First-principles data

gaseous ReO3Cl, name: chlorotrioxorhenium by ωB97M-V//ωB97X-D3(BJ) => Re 5d contribution to the orbital occupied by the extra electron at the optimized anion geometry 48 %, O 2p contribution to the orbital occupied by the extra electron at the optimized anion geometry 37 %, Cl 3p contribution to the orbital occupied by the extra electron at the optimized anion geometry 7 %, excess-electron MO fraction outside the free atoms' occupied AO shells (optimized anion) 4 %, rms radius of the anion orbital holding the extra electron after geometry relaxation 1.6 Å
gaseous Re(OH)4, name: tetrahydroxorhenium by ωB97M-V//ωB97X-D3(BJ) (remark: a ground state's spin is unsure) => Re 5d contribution to the orbital occupied by the extra electron at the optimized anion geometry 71 %, O 2p contribution to the orbital occupied by the extra electron at the optimized anion geometry 26 %, rms radius of the anion orbital holding the extra electron after geometry relaxation 1.4 Å
gaseous ReO3F, name: fluorotrioxorhenium by ωB97M-V//ωB97X-D3(BJ) => Re 5d contribution to the orbital occupied by the extra electron at the optimized anion geometry 46 %, O 2p contribution to the orbital occupied by the extra electron at the optimized anion geometry 33 %, Re 6s contribution to the orbital occupied by the extra electron at the optimized anion geometry 12 %, F 2p contribution to the orbital occupied by the extra electron at the optimized anion geometry 6 %, rms radius of the anion orbital holding the extra electron after geometry relaxation 1.6 Å